First-principles data

Crystal	Space group	Method	Distance to the convex hull [meV/atom]	Cohesive energy (E_coh) [eV/atom]	Theoretical density [g cm⁻³]
Sc₂Ba₂O₅	Pnma	r²SCAN	33	6.33	5.03